Calculated properties

LaCoAl4Si2 in P4/mmm by r2SCAN -> absorptive part of the interband relative permittivity at 3 eV 19, absorptive part of the interband relative permittivity at 5 eV 10
cubic AgMgLaCa in F-43m by r2SCAN -> absorptive part of the interband relative permittivity at 0.5 eV 88, absorptive part of the interband relative permittivity at 0.75 eV 28, absorptive part of the interband relative permittivity at 1 eV 20, absorptive part of the interband relative permittivity at 1.25 eV 14, absorptive part of the interband relative permittivity at 1.5 eV 14, absorptive part of the interband relative permittivity at 2 eV 10
Pd2AgGe4 in R-3m by r2SCAN -> absorptive part of the interband relative permittivity at 0.5 eV 91, absorptive part of the interband relative permittivity at 0.75 eV 45, absorptive part of the interband relative permittivity at 1 eV 43, absorptive part of the interband relative permittivity at 1.25 eV 42, absorptive part of the interband relative permittivity at 1.5 eV 28, absorptive part of the interband relative permittivity at 2 eV 18
tetragonal ZnLaGeO in P4/nmm by r2SCAN -> absorptive part of the interband relative permittivity at 0.5 eV 10, absorptive part of the interband relative permittivity at 0.75 eV 11, absorptive part of the interband relative permittivity at 1 eV 3.8, absorptive part of the interband relative permittivity at 1.25 eV 2.4, absorptive part of the interband relative permittivity at 1.5 eV 1.5, absorptive part of the interband relative permittivity at 2 eV 1.3
tetragonal RuZr$_2$ in P4/mmm by r2SCAN -> absorptive part of the interband relative permittivity at 0.5 eV 64, absorptive part of the interband relative permittivity at 0.75 eV 54, absorptive part of the interband relative permittivity at 1 eV 33, absorptive part of the interband relative permittivity at 1.25 eV 37, absorptive part of the interband relative permittivity at 1.5 eV 35, absorptive part of the interband relative permittivity at 2 eV 23
rhombohedral Sn$_2$Rh$_4$Mg in R-3m by r2SCAN -> absorptive part of the interband relative permittivity at 0.5 eV 29, absorptive part of the interband relative permittivity at 0.75 eV 21, absorptive part of the interband relative permittivity at 1 eV 19, absorptive part of the interband relative permittivity at 1.25 eV 20, absorptive part of the interband relative permittivity at 1.5 eV 20, absorptive part of the interband relative permittivity at 2 eV 15
rhombohedral Zn$_{16}$PdHf$_2$ in R3m by r2SCAN -> absorptive part of the interband relative permittivity at 3 eV 23, absorptive part of the interband relative permittivity at 5 eV 7.8
monoclinic Pt$_4$IrRh$_3$ in C2/m by r2SCAN -> absorptive part of the interband relative permittivity at 3 eV 12, absorptive part of the interband relative permittivity at 5 eV 4.2
cubic IrCeRa$_2$O$_6$ in Fm-3m by r2SCAN -> absorptive part of the interband relative permittivity at 0.5 eV 0.28, absorptive part of the interband relative permittivity at 0.75 eV 0.04, absorptive part of the interband relative permittivity at 1 eV 0.06, absorptive part of the interband relative permittivity at 1.25 eV 2.0, absorptive part of the interband relative permittivity at 1.5 eV 5.2, absorptive part of the interband relative permittivity at 2 eV 2.7
tetragonal CoHf$_2$B$_2$ in P4/mbm by r2SCAN -> absorptive part of the interband relative permittivity at 0.5 eV 44, absorptive part of the interband relative permittivity at 0.75 eV 28, absorptive part of the interband relative permittivity at 1 eV 22, absorptive part of the interband relative permittivity at 1.25 eV 18, absorptive part of the interband relative permittivity at 1.5 eV 15, absorptive part of the interband relative permittivity at 2 eV 15
tetragonal Zn$_4$IrTi$_5$ in P4/mmm by r2SCAN -> absorptive part of the interband relative permittivity at 3 eV 12, absorptive part of the interband relative permittivity at 5 eV 6.3
rhombohedral Zn$_{17}$MgCa in R3m by r2SCAN -> absorptive part of the interband relative permittivity at 3 eV 12, absorptive part of the interband relative permittivity at 5 eV 2.9